Computed values

Task: estimate the hybrid DFT (HSE06) result for tetragonal InPd$_{6}$V (space group P4/mmm) (remark: doubtful).
Answer: volume 15.4 Å³ per atom